Calculations on thermally driven ALD of Rh on rhodium (111) by successive doses of (1,5-cyclooctadiene)(2,4-pentanedionato)rhodium, O₂ and H₂ (doses: 10 Pa for 2 s then 100 Pa for 10 s then 100 Pa for 10 s, with 5 s purges, acac: acetylacetonate, cod: 1,5-cyclooctadiene) with a mean-field microkinetic model on rev-vdW-DF2 (worse than guessing on published processes) (remark: this model missed its lab check; the model has no sink for the precursor's carbon, so any that stays limits growth; no growth of Rh; that may be false, as this functional puts deposition too far uphill) yield a net Rh deposition per ALD cycle at 100 °C of 0.00 atoms/nm².